Formula & Space group & System & Method & Remark & Result \\
\hline
CdClI & P21/m & two-dimensional structure, 2 layers & HSE06+D3 & - & EA 3.38 eV \\
Lu5Ge3C & P63/mcm & neutral Ge antisite on the C site (GeC), 36-atom cell & r²SCAN & - & electronic DOS in a window of about ±0.4 eV centered on the Fermi energy 0.395 states/eV per atom \\
HgTe & P3221 & Ge substituting for Te, 16.7% Ge & r²SCAN & - & length of lattice vector a 4.609 Å; unit-cell edge length c 9.878 Å; mean distance between the dopant and its 2 nearest neighbours 2.583 Å; atomic volume change ΔΩ/Ω0 -4.407 % \\
Ca3Mg3Pd5AuGa6 & P31m & middle pair & r²SCAN & - & electronic DOS in a window of about ±0.4 eV centered on the Fermi energy 0.380 states/eV per atom \\
Ru3CoNiAl5 & P4mm & (110) surface, 6.3 Å film & GGA-PBEsol & - & mean distance to the closest neighbouring atom 2.491 Å; height difference between the highest and lowest nuclei in the film 4.235 Å; shortest nearest-neighbor distance 2.396 Å \\
Ag4TeO4S & P213 & substitutional Zn on the Ag site (ZnAg) (3-fold site), 1 in 16 & vdW-DF2 & doubtful & cell spin magnetic moment 0.436 μ_B; maximum atom-resolved spin moment 0.046 μ_B \\
Hf3RhCo2Al3 & - & (10-10)-oriented film, about 12 Å thick (on the ordered crystal's own axes) & r²SCAN & - & electronic DOS in a window of about ±0.2 eV centered on the Fermi energy 0.707 states/eV per atom \\
Ca2Zn3(100) surface & Immm & 6.6 Å film & BLYP & - & work function φ 1.89 eV \\
W3Si5C8 & Cm & neutral vacancy on the W sublattice (VW) (site 3 of 3), 32-atom cell, from the pure elements & optPBE-vdW & doubtful: it includes the strain energy of another functional's geometry & formation energy E_f 0.86 eV \\
CdZn4S5 & Cm & neutral Cd antisite on the Zn site (CdZn) (site 1 of 4), 30-atom cell, from the pure elements & PET-OMAD-S (machine-learned potential) & - & formation energy E_f 0.49 eV \\
SrLaRu2Ge2 & P4mm & neutral vacancy on the Ru sublattice (VRu), 24-atom cell, from the pure elements & LDA & doubtful: it includes the strain energy of another functional's geometry & formation energy E_f 1.25 eV \\
MgZn3SSe3 & Cm & substitutional Cu on the Mg site (CuMg), 1 in 4 & HSE06 & doubtful: a missing or small moment may come from starting with too little spin, or none & calculated largest energy gap near the Fermi level 2.490 eV; calculated HOMO-LUMO energy gap ΔEHL 0.000 eV; cell spin magnetic moment 0.000 μ_B; maximum atom-resolved spin moment 0.000 μ_B \\
Au2SiTe4 & I-42m & - & GGA-PBEsol & - & electronic DOS in a window of about ±0.2 eV centered on the Fermi energy 0.607 states/eV per atom; polycrystalline shear modulus in the Voigt-Reuss-Hill approximation 9.81 GPa; Young's modulus (Voigt–Reuss–Hill average) 27.05 GPa; second-order elastic constant C11 40.98 GPa; second-order elastic constant C12 30.69 GPa; second-order elastic constant C13 35.79 GPa \\
Sr2ScSbO6 & C2/m & neutral O vacancy (4-fold site), 30-atom cell & HSE06 & - & calculated largest energy gap near the Fermi level 3.732 eV; calculated HOMO-LUMO energy gap ΔEHL 3.732 eV \\
SrSbS2I & P21/m & - & HSE06 & - & calculated direct band gap 2.876 eV; hole effective mass (harmonic mean over directions) 0.713 m_e \\
Sc4Pb3Ge5 & Cm & - & GGA-PBEsol & - & mean separation ⟨d⟩ between germanium and its 8 closest neighbors 2.945 Å; mean separation ⟨d⟩ between lead and its 8 closest neighbors 2.971 Å \\